DFT results

## AsGa, tin dopant on an arsenic site, charge 0, spin 1/2, about C1 symmetry, nucleus: As with 4 Ga at 2.43 to 2.46 Å, 4.09 Å from the atom with the most spin
r2SCAN on HSE06 geometries results
remark: probably depends on the cell's size; sensitive to the k-mesh
arsenic-75 quadrupolar coupling constant C_Q: 8.57 MHz
Voronoi spin population of the atom: 0.025 electrons